DFT results

According to r²SCAN, CoFe3Ni6Pt4 in Pm (remark: doubtful: it includes the strain energy of another functional's geometry) has a mixing enthalpy with respect to R-3m Co2Pt2Ni3 and R-3m Fe2Pt2Ni3 of -10.90 meV/atom.